Simulation summary

compound  symmetry  case  functional  remark  result
titanium disilicide  P6222, #180  C40-type structure, fully relaxed shear deformation in the (0001)[01-10] system  r²SCAN  -  strain energy at 21% shear strain 157.6 meV per atom; strain energy at 23.5% shear strain 189.0 meV per atom; strain energy at 24.5% shear strain 201.3 meV per atom; strain energy at 25.4% shear strain 211.7 meV per atom; strain energy at 26.2% shear strain 220.9 meV per atom; strain energy at 28% shear strain 240.5 meV per atom
monoclinic zirconium oxide  P21/c, #14  F interstitial next to La replacing Zr, charge -2, atom: F with 3 Zr at 2.25 to 2.81 Å, 8 O at 2.38 to 2.87 Å and 1 La at 2.48 Å, part of the defect  PBEsol ΔSCF on r²SCAN geometries  such values missed their lab check, which had only other elements  F 1s BE shift referenced to the fluorine-on-oxygen defect with charge +1 -1.78 eV
Mo((CH3)3CN)2Cl2 adsorbed on Mo(110) precovered with 3.4 C2H5 per nm²  -  surface cell area 1.75 nm²  rev-vdW-DF2  it may split as it lands  maximum Mo-Cl bond length within the adsorbate 2.85 Å
gallium monoarsenide  -  As monovacancy next to Mg replacing Ga, charge +1, spin 1/2, about C3v symmetry, nucleus: Ga with 3 As at 2.42 to 2.43 Å, with the most spin, mean of 3 alike  DD-PBE0 on HSE06 geometries  this charge is never the stable one; not fully relaxed; the isotropic part lacks core polarization  isotropic hyperfine parameter a(⁶⁹Ga) 56.6 MHz; ⁶⁹Ga anisotropic hyperfine parameter b (A∥ = a + 2b) 29.7 MHz
TaN  P-6m2  Cl trapped at a vacancy of Ta, Cl next to 6 N and 7 Ta  r²SCAN  not checked against measurements; the small cell strains the interstitial, raising its energy  interstitial Cl–vacancy binding energy without zero-point correction (positive = attractive) 5.71 eV; binding energy Eb between the vacancy and the Cl interstitial (zero-point vibrations included, positive if binding is favourable) 5.74 eV
first transition state in the aqueous cleavage of the B-O bond of B(OH)F-OSi(OH)3 (a cluster model of borosilicate glass) by HF with HCl  -  3 further explicit waters, etchant at 1 mol/L, its parts already together, associative path; at this point: B-F forms and H transfer  B3LYP-D4/C-PCM  -  length of the B–O bond to the leaving group 1.367 Å; modulus of the imaginary frequency ωi 312 cm-1; B···F distance for the bond being formed 2.002 Å; entering group–reaction centre–leaving group angle 100 °
amorphous InGaZnO_x (In/Ga/Zn molar ratio 1/1/2)  -  O atom (bonded to 1 In, 1 Ga and 2 Zn; to 1 In, 1 Ga and 1 Zn without the defect; 2.58 Å from the defect) at an O vacancy holding two H (charge 0; as two H on metals; the missing O was bonded to 1 Ga and 2 Zn; nearest metals Ga at 1.9 Å, Zn at 1.9 Å, Zn at 2.1 Å, Zn at 3.1 Å and Ga at 3.3 Å)  r²SCAN  not checked against measurements; a learned potential made the glass; with the core hole its sign may differ  initial-state ΔBE(O 1s) vs. the O mean in the defect-free film -0.20 eV; initial-state O 1s core-level binding energy shift relative to the same atom in the defect-free structure 0.02 eV
nickel  Fm-3m, #225  migration of the B interstitial, ferromagnetically ordered  RPBE  this method missed its lab check on diffusivities  3D migration energy barrier Em without zero-point correction 1.38 eV; zero-point-corrected energy barrier to three-dimensional migration 1.35 eV
amorphous InGaZnO_x (In/Ga/Zn molar ratio 3/2/1)  -  O atom (bonded to 2 In and 1 Ga; 3.97 Å from the defect) at interstitial H (charge +1; as a hydroxyl; nearest metals Ga at 2.2 Å, Ga at 2.4 Å, Zn at 2.5 Å, In at 3.0 Å and In at 3.0 Å)  LAK on r²SCAN geometries  such values missed their lab check; a learned potential made the glass  ¹⁷O QCC (C_Q) 4.87 MHz
moly disilicide  I4/mmm, #139  vacancy-assisted Mn migration, substitutional on the Mo site, paired with V_Mo  RPBE on r²SCAN geometries  not checked against measurements; may not be converged with the cell's size  solute–vacancy binding enthalpy at 0 K (positive when the pair is bound) 0.12 eV
a single In adatom on bare RuAl(110)  -  -  transition-state theory on rev-vdW-DF2  the same calculation in r2SCAN+rVV10 missed its lab check on barriers  per-path rate constant for hopping in the direction with the second-lowest barrier at 25 °C 90 s⁻¹; per-path rate constant for hopping in the direction with the second-lowest barrier at 100 °C 11000 s⁻¹; per-path rate constant for hopping in the direction with the second-lowest barrier at 250 °C 2.8e+06 s⁻¹; per-path rate constant for hopping in the direction with the second-lowest barrier at 400 °C 5.9e+07 s⁻¹
gas-phase protolysis SiH(N(CH3)2)3 + HCl → SiCl(N(CH3)2)3 + H2  -  -  transition-state theory with Eckart tunneling on r²SCAN-D4//ωB97X-D3(BJ)  the same calculation in ωB97M-V missed its lab check on rates  base-10 logarithm of the limiting high-pressure rate constant k∞ in cm³ molecule⁻¹ s⁻¹ at 100 °C -27.0; base-10 logarithm of the limiting high-pressure rate constant k∞ in cm³ molecule⁻¹ s⁻¹ at 200 °C -24.0; base-10 logarithm of the limiting high-pressure rate constant k∞ in cm³ molecule⁻¹ s⁻¹ at 300 °C -22.1; base-10 logarithm of the limiting high-pressure rate constant k∞ in cm³ molecule⁻¹ s⁻¹ at 400 °C -20.7